[the Bethe-Salpeter equation for an X-ray absorption spectrum (on r²SCAN's bands)] PClF2 (P2_1/m): BSE absorption cross-section at the first P K-edge peak = 1.222 Mb
[the Bethe-Salpeter equation for an X-ray absorption spectrum (on r²SCAN's bands)] (BF3)2(PF3) (P3m1): BSE absorption cross-section at the first P K-edge peak = 1.273 Mb